Computed values

Formula, Space group, Case, Theory, Remark, Magnetization M [Bohr magnetons per atom]
Rb3CrF6, Fm-3m, -, LDA+U, -, 0.30
tetragonal Co4Zn, "I4/m, #87", -, HISS, -, 1.37
tetragonal Cu2BiO4, "I4_1/a, #88", -, vdW-DF-cx, -, 0.01
Mn3CuFe6Al6, C2, -, GGA-PBEsol, doubtful, 0.09
rhombohedral Mn2SSe2, "R-3m, #166", "sheet, 2 layers thick", HSE, -, 1.60
trigonal RbGeVCl6, "P312, #149", "(11-20) slab, 13.0 Å thin film", HLE16, -, 0.22
monoclinic V2Pt3S3Se7, "Cm, #8", "sheet, 1 ML", r2SCAN+D3(BJ)-ATM, -, 0.13
monoclinic RuRhCr2P4, "Pm, #6", -, GGA-PBEsol, not the ground state, 0.20
trigonal BaMnPtO6, "P312, #149", "(11-20) slab, 5.1 Å thin film", r²SCAN, -, 0.11
tetragonal YFe2GeP, "I4mm, #107", "(100) slab, 7.7 Å thin film", HSE, -, 1.00
LiTl2TiCl6, -, "(10-10) film, ≈12-Å-thick layer, indices in the ordered crystal's lattice basis", HSE, -, 0.10
DyAu2In, Fm-3m, -, r²SCAN, -, 1.22
orthorhombic TiNbO4, "Pmma, #51", "(100) slab, 7.8 Å thin film", r2SCAN+D3(BJ), -, 0.17
tetragonal YZrCo2, "P4/mmm, #123", -, GGA-PBEsol, -, 0.23
orthorhombic MnFe3PtPd, "Pmm2, #25", "(110) slab, 8.5 Å thin film", vdW-DF, -, 2.21
UFe2CSi, Cmcm, "(100) surface, 3.7 Å film", r²SCAN, doubtful, 0.06
CoNiCuAl3, P4mm, "(110) surface, 4.1 Å film", GGA-PBEsol, -, 0.09
tetragonal SrMnGe, "P4/nmm, #129", "(100) slab, 4.0 Å thin film", HSE12, -, 1.46
tetragonal Tl2MnSiSe4, "I-42m, #121", "(100) slab, 7.9 Å thin film", GGA-PBEsol, not the ground state, 0.62
monoclinic Ca2MnBiO6, "C2/m, #12", "(010) slab, 8.3 Å thin film", GGA-PBEsol, not the ground state, 0.24
tetragonal TiPd4Ni3Ge4, "P-42m, #111", "(001) slab, 6.4 Å thin film", r²SCAN, -, 0.04
monoclinic Mn2Fe3Pd, "C2/m, #12", "(010) slab, 7.0 Å thin film", HSE, -, 2.87
triclinic MnAs2F12, "P-1, #2", "sheet, 2 layers thick", r2SCAN+rVV10, -, 0.33
tetragonal CoPtNi2Al4, "P4mm, #99", "(110) slab, 10.2 Å thin film", r²SCAN, -, 0.13